DFT results

wurtzite-type GaN with lithium substituted on 2.08% and hafnium on 4.17% of the cation sites, stress-free, one quasi-random Ga45Hf2LiN48 cell by LDA (remark: not checked against measurements) => longitudinal sound speed along c at open circuit 7.65 km/s
wurtzite-type AlN with beryllium substituted on 4.17% and hafnium on 4.17% of the cation sites, stress-free, one quasi-random Al44Be2Hf2N48 cell by LDA => longitudinal sound speed along c at open circuit 9.99 km/s
lanthanum-doped wurtzite AlN, 8.33% of cation sites, column-ordered along the c direction, stress-free, Al44La4N48 cell by GGA-PBEsol => longitudinal sound speed along c at open circuit 9.99 km/s
wurtzite Al₀.₆₇Sc₀.₃₃N containing 8.33 at.% boron relative to total cations, stress-free, one quasi-random Al28Sc16B4N48 cell by r²SCAN+rVV10 => longitudinal sound speed along c at open circuit 8.19 km/s
w-Al₀.₆₇Sc₀.₃₃N with 4.17% P on the anion sublattice, stress-free, one quasi-random Al32Sc16P2N46 cell by r²SCAN => longitudinal sound speed along c at open circuit 9.01 km/s
wurtzite ZnO containing 16.7 at.% magnesium relative to total cations, (0001) film at +3% biaxial strain, one quasi-random Zn40Mg8O48 cell by GGA-PBEsol (remark: not checked against measurements) => longitudinal sound speed along c at open circuit 5.87 km/s
wurtzite-type AlN with zinc substituted on 8.33% and zirconium on 8.33% of the cation sites, (0001) film at -1% biaxial strain, one quasi-random Al40Zn4Zr4N48 cell by r²SCAN (remark: not checked against measurements) => longitudinal sound speed along c at open circuit 9.84 km/s
wurtzite-type AlN with magnesium substituted on 8.33% and vanadium on 4.17% of the cation sites, stress-free, one quasi-random Al42Mg4V2N48 cell by r²SCAN+rVV10 => longitudinal sound speed along c at open circuit 10.55 km/s
wurtzite AlN with Mg and Hf substituting for 12.5% and 12.5% of all cations, respectively, and occupying entire [0001] cation columns, stress-free, Al36Mg6Hf6N48 cell by r²SCAN => longitudinal sound speed along c at open circuit 8.59 km/s
wurtzite GaN with Zn on 12.5% of the cation sites and Zr on 12.5% of the cation sites, stress-free, one quasi-random Ga36Zn6Zr6N48 cell by r²SCAN (remark: not checked against measurements) => longitudinal sound speed along c at open circuit 7.11 km/s
w-Al₀.₇₅Sc₀.₂₅N with mutually compensating cation and nitrogen vacancies (2.08% and 2.08% of the respective sublattices), stress-free, one quasi-random Al35Sc12N47 cell by r²SCAN => longitudinal sound speed along c at open circuit 8.92 km/s
wurtzite GaN with Gd on 16.7% of the cation sites, (0001) film at -2% biaxial strain, one quasi-random Ga40Gd8N48 cell by r²SCAN+rVV10 (remark: not checked against measurements) => longitudinal sound speed along c at open circuit 6.95 km/s
wurtzite GaN containing 16.7 at.% dysprosium relative to total cations, stress-free, one quasi-random Ga40Dy8N48 cell by r²SCAN (remark: not checked against measurements) => longitudinal sound speed along c at open circuit 6.69 km/s
w-Al₀.₇₅Sc₀.₂₅N with 6.25% Hf and 2.08% compensating vacancies on the cation sublattice, (0001) film at -2% biaxial strain, one quasi-random Al32Sc12Hf3N48 cell by LDA (remark: not checked against measurements) => longitudinal sound speed along c at open circuit 8.25 km/s
wurtzite GaN with Mg on 8.33% of the cation sites and Nb on 4.17% of the cation sites, stress-free, one quasi-random Ga42Mg4Nb2N48 cell by HSE06 (remark: not checked against measurements) => longitudinal sound speed along c at open circuit 7.89 km/s
wurtzite Ga₀.₇₅Sc₀.₂₅N containing 4.17 at.% lutetium relative to total cations, stress-free, one quasi-random Ga34Sc12Lu2N48 cell by GGA-PBEsol (remark: not checked against measurements) => longitudinal sound speed along c at open circuit 6.80 km/s